| crystal | system | method | remark | infrared intensity (per cell, field normal to the surface) [km/mol] |
|---|---|---|---|---|
| OH-terminated α-cristobalite SiO<sub>2</sub>(101) with 4.9 single Si-OH groups per nm² | band of the Si-O stretch of OH bonded to Si (mixed with the bend of OH bonded to Si; motion of the slab's own bonds; 5 modes per cell) at the reacting site before the step O-H* + Hf(NEt2)4 → O-Hf(NEt2)3* + HNEt2, A<sub>cell</sub> = 1.6 nm² | rev-vdW-DF2 | not checked against measurements | 320 |